Simulation summary

crystal  space group  system  method  calculated bandgap [eV]  observed
CHfV  No. 31  -  HSE  0.00  -
Cu₂Se₂SiTe₂Zn  No. 42  +1% axial strain in the [001] direction  LDA+U  0.19  -
L11 PdAg  R-3m  -  AM05  0.00  -
alpha-Ga2O3  R-3c  +4.5% uniaxial strain along [1-100]  GGA-PBEsol  2.43  unstrained Ga2O3 (α, corundum, R-3c): band gap = 5.1 eV
CoCrSiV  No. 216  -  GGA-PBEsol  0.00  -
Cd₃HgS₄  No. 115  -  HSE06@PBE  1.57  -
GeRu₃Zn₂  No. 10  -  LDA (VWN)  0.00  -
Cd₂PbRb₂Se₄  No. 12  uniaxial [010] strain of +3%, laterally clamped  r²SCAN  1.64  -
LuO₂  No. 12  -  PBEsol0+SOC  6.56  -
Cu2InGaS4  I-4  -  GW (G0W0 from PBEsol)  2.45  -
NbVW  No. 107  keeping the VCrW lattice  WC  0.00  -
ScGaAlN3  I4mm  -0.8% uniaxial strain along [001]  PBE0  2.72  -